Simulation summary

Crystal; Method; Remark; Result
a-B0.53Si0.47O0.779N0.637; r²SCAN+rVV10; a learned potential made the glass; "harmonic lattice specific heat C_V at 100 K 0.240 J/g·K; harmonic lattice specific heat C_V at 150 K 0.397 J/g·K; harmonic lattice specific heat C_V at 200 K 0.541 J/g·K; harmonic lattice specific heat C_V at 250 K 0.669 J/g·K; harmonic lattice specific heat C_V at 300 K 0.782 J/g·K; harmonic lattice specific heat C_V at 400 K 0.962 J/g·K"
amorphous Zn40Ga30Sn30 oxide; r²SCAN+rVV10; a learned potential made the glass; "harmonic lattice specific heat C_V at 100 K 0.194 J/g·K; harmonic lattice specific heat C_V at 150 K 0.284 J/g·K; harmonic lattice specific heat C_V at 200 K 0.353 J/g·K; harmonic lattice specific heat C_V at 250 K 0.405 J/g·K; harmonic lattice specific heat C_V at 300 K 0.443 J/g·K; harmonic lattice specific heat C_V at 400 K 0.491 J/g·K"
amorphous 53.6La2O3–28.2Al2O3–18.2HfO2 (mol%); r²SCAN+rVV10; a learned potential made the glass; "harmonic lattice specific heat C_V at 100 K 0.174 J/g·K; harmonic lattice specific heat C_V at 150 K 0.249 J/g·K; harmonic lattice specific heat C_V at 200 K 0.304 J/g·K; harmonic lattice specific heat C_V at 250 K 0.344 J/g·K; harmonic lattice specific heat C_V at 300 K 0.373 J/g·K; harmonic lattice specific heat C_V at 400 K 0.410 J/g·K"
a-Sb25As23Ge12Se40; r²SCAN+rVV10; a learned potential made the glass; "harmonic lattice specific heat C_V at 100 K 0.204 J/g·K; harmonic lattice specific heat C_V at 150 K 0.240 J/g·K; harmonic lattice specific heat C_V at 200 K 0.257 J/g·K; harmonic lattice specific heat C_V at 250 K 0.266 J/g·K; harmonic lattice specific heat C_V at 300 K 0.271 J/g·K; harmonic lattice specific heat C_V at 400 K 0.276 J/g·K"
a-B48C37H15 (ρ = 2.484 g/cm³); r²SCAN+rVV10; "a learned potential made the glass; the glass is under strong stress"; "harmonic lattice specific heat C_V at 500 K 1.62 J/g·K; harmonic lattice specific heat C_V at 600 K 1.81 J/g·K"
amorphous 68.4HfO2–31.6Al2O3 (mol%); r²SCAN+rVV10; a learned potential made the glass; "harmonic lattice specific heat C_V at 100 K 0.132 J/g·K; harmonic lattice specific heat C_V at 150 K 0.209 J/g·K; harmonic lattice specific heat C_V at 200 K 0.274 J/g·K; harmonic lattice specific heat C_V at 250 K 0.325 J/g·K; harmonic lattice specific heat C_V at 300 K 0.364 J/g·K; harmonic lattice specific heat C_V at 400 K 0.416 J/g·K"
a-Ge21Sb10Se60Te9; r²SCAN+rVV10; a learned potential made the glass; "harmonic lattice specific heat C_V at 500 K 0.284 J/g·K; harmonic lattice specific heat C_V at 600 K 0.285 J/g·K"
amorphous Ta61Co22Al9Si8; DFT-r2SCAN; "a learned potential made the glass; some cells are partly ordered"; "harmonic lattice specific heat C_V at 500 K 0.190 J/g·K; harmonic lattice specific heat C_V at 600 K 0.191 J/g·K"
amorphous Sb50Se25Te25; r²SCAN+rVV10; a learned potential made the glass; "harmonic lattice specific heat C_V at 100 K 0.181 J/g·K; harmonic lattice specific heat C_V at 150 K 0.201 J/g·K; harmonic lattice specific heat C_V at 200 K 0.210 J/g·K; harmonic lattice specific heat C_V at 250 K 0.214 J/g·K; harmonic lattice specific heat C_V at 300 K 0.216 J/g·K; harmonic lattice specific heat C_V at 400 K 0.218 J/g·K"
amorphous 34.2B2O3–65.8SiO2 (mol%); r²SCAN+rVV10; a learned potential made the glass; "harmonic lattice specific heat C_V at 500 K 1.07 J/g·K; harmonic lattice specific heat C_V at 600 K 1.16 J/g·K"
amorphous As20Sb20Se60; r²SCAN+rVV10; a learned potential made the glass; "harmonic lattice specific heat C_V at 100 K 0.212 J/g·K; harmonic lattice specific heat C_V at 150 K 0.247 J/g·K; harmonic lattice specific heat C_V at 200 K 0.263 J/g·K; harmonic lattice specific heat C_V at 250 K 0.271 J/g·K; harmonic lattice specific heat C_V at 300 K 0.276 J/g·K; harmonic lattice specific heat C_V at 400 K 0.281 J/g·K"
amorphous B60Si40 at 2.282 g/cm³; r²SCAN+rVV10; a learned potential made the glass; "harmonic lattice specific heat C_V at 500 K 1.17 J/g·K; harmonic lattice specific heat C_V at 600 K 1.23 J/g·K"
amorphous 92SiO2–8ZrO2 (mol%); r²SCAN+rVV10; a learned potential made the glass; "harmonic lattice specific heat C_V at 500 K 0.904 J/g·K; harmonic lattice specific heat C_V at 600 K 0.964 J/g·K"
Mn35Co31B20P14 amorphous alloy; DFT-r2SCAN; a learned potential made the glass; "harmonic lattice specific heat C_V at 500 K 0.531 J/g·K; harmonic lattice specific heat C_V at 600 K 0.541 J/g·K"
amorphous 18ZnO–5GeO2–77TeO2 (mol%); r²SCAN+rVV10; a learned potential made the glass; "harmonic lattice specific heat C_V at 500 K 0.445 J/g·K; harmonic lattice specific heat C_V at 600 K 0.459 J/g·K"
Ni76Si12W12 amorphous alloy; DFT-r2SCAN; "a learned potential made the glass; some cells are partly ordered"; "harmonic lattice specific heat C_V at 500 K 0.344 J/g·K; harmonic lattice specific heat C_V at 600 K 0.348 J/g·K"
amorphous Hf78Ba22 oxide; r²SCAN+rVV10; a learned potential made the glass; "harmonic lattice specific heat C_V at 100 K 0.129 J/g·K; harmonic lattice specific heat C_V at 150 K 0.182 J/g·K; harmonic lattice specific heat C_V at 200 K 0.223 J/g·K; harmonic lattice specific heat C_V at 250 K 0.252 J/g·K; harmonic lattice specific heat C_V at 300 K 0.274 J/g·K; harmonic lattice specific heat C_V at 400 K 0.302 J/g·K"
a-Hf0.7Sc0.3O0.74N0.74; r²SCAN+rVV10; a learned potential made the glass; "harmonic lattice specific heat C_V at 500 K 0.343 J/g·K; harmonic lattice specific heat C_V at 600 K 0.355 J/g·K"
amorphous Zr80Mg12Sr8 oxynitride with 6% N; r²SCAN+rVV10; a learned potential made the glass; "harmonic lattice specific heat C_V at 500 K 0.555 J/g·K; harmonic lattice specific heat C_V at 600 K 0.573 J/g·K"
amorphous Co55B23Cr22; DFT-r2SCAN; a learned potential made the glass; "harmonic lattice specific heat C_V at 500 K 0.505 J/g·K; harmonic lattice specific heat C_V at 600 K 0.514 J/g·K"
amorphous Ge17As10Te73; r²SCAN+rVV10; a learned potential made the glass; "harmonic lattice specific heat C_V at 100 K 0.177 J/g·K; harmonic lattice specific heat C_V at 150 K 0.198 J/g·K; harmonic lattice specific heat C_V at 200 K 0.207 J/g·K; harmonic lattice specific heat C_V at 250 K 0.212 J/g·K; harmonic lattice specific heat C_V at 300 K 0.214 J/g·K; harmonic lattice specific heat C_V at 400 K 0.217 J/g·K"
Fe71B24W5 amorphous alloy; DFT-r2SCAN; a learned potential made the glass; "harmonic lattice specific heat C_V at 100 K 0.202 J/g·K; harmonic lattice specific heat C_V at 150 K 0.292 J/g·K; harmonic lattice specific heat C_V at 200 K 0.348 J/g·K; harmonic lattice specific heat C_V at 250 K 0.385 J/g·K; harmonic lattice specific heat C_V at 300 K 0.409 J/g·K; harmonic lattice specific heat C_V at 400 K 0.438 J/g·K"
a-La0.92Hf0.08O1.362N0.118; r²SCAN+rVV10; a learned potential made the glass; "harmonic lattice specific heat C_V at 500 K 0.352 J/g·K; harmonic lattice specific heat C_V at 600 K 0.359 J/g·K"
Fe57P20W13Co10 amorphous alloy; DFT-r2SCAN; a learned potential made the glass; "harmonic lattice specific heat C_V at 100 K 0.198 J/g·K; harmonic lattice specific heat C_V at 150 K 0.265 J/g·K; harmonic lattice specific heat C_V at 200 K 0.301 J/g·K; harmonic lattice specific heat C_V at 250 K 0.322 J/g·K; harmonic lattice specific heat C_V at 300 K 0.335 J/g·K; harmonic lattice specific heat C_V at 400 K 0.348 J/g·K"
a-Ge25Se60Te15; r²SCAN+rVV10; a learned potential made the glass; "harmonic lattice specific heat C_V at 100 K 0.205 J/g·K; harmonic lattice specific heat C_V at 150 K 0.243 J/g·K; harmonic lattice specific heat C_V at 200 K 0.263 J/g·K; harmonic lattice specific heat C_V at 250 K 0.273 J/g·K; harmonic lattice specific heat C_V at 300 K 0.279 J/g·K; harmonic lattice specific heat C_V at 400 K 0.286 J/g·K"
a-Ge14Te36S25Se25; r²SCAN+rVV10; a learned potential made the glass; "harmonic lattice specific heat C_V at 500 K 0.290 J/g·K; harmonic lattice specific heat C_V at 600 K 0.293 J/g·K"
amorphous Si75B25 oxynitride with 65% N; r²SCAN+rVV10; a learned potential made the glass; "harmonic lattice specific heat C_V at 500 K 1.01 J/g·K; harmonic lattice specific heat C_V at 600 K 1.09 J/g·K"
amorphous Fe65B25Ta10; DFT-r2SCAN; a learned potential made the glass; "harmonic lattice specific heat C_V at 500 K 0.406 J/g·K; harmonic lattice specific heat C_V at 600 K 0.414 J/g·K"
a-Si0.82B0.18O0.244N1.111; r²SCAN+rVV10; a learned potential made the glass; "harmonic lattice specific heat C_V at 500 K 0.994 J/g·K; harmonic lattice specific heat C_V at 600 K 1.07 J/g·K"
W58Ni28Si14 amorphous alloy; DFT-r2SCAN; a learned potential made the glass; "harmonic lattice specific heat C_V at 100 K 0.119 J/g·K; harmonic lattice specific heat C_V at 150 K 0.151 J/g·K; harmonic lattice specific heat C_V at 200 K 0.167 J/g·K; harmonic lattice specific heat C_V at 250 K 0.176 J/g·K; harmonic lattice specific heat C_V at 300 K 0.182 J/g·K; harmonic lattice specific heat C_V at 400 K 0.188 J/g·K"
amorphous In60Sn40 oxide; r²SCAN+rVV10; a learned potential made the glass; "harmonic lattice specific heat C_V at 500 K 0.423 J/g·K; harmonic lattice specific heat C_V at 600 K 0.436 J/g·K"
amorphous 66.7SiO2–26.7La2O3–6.7B2O3 (mol%); r²SCAN+rVV10; a learned potential made the glass; "harmonic lattice specific heat C_V at 100 K 0.206 J/g·K; harmonic lattice specific heat C_V at 150 K 0.296 J/g·K; harmonic lattice specific heat C_V at 200 K 0.366 J/g·K; harmonic lattice specific heat C_V at 250 K 0.423 J/g·K; harmonic lattice specific heat C_V at 300 K 0.468 J/g·K; harmonic lattice specific heat C_V at 400 K 0.534 J/g·K"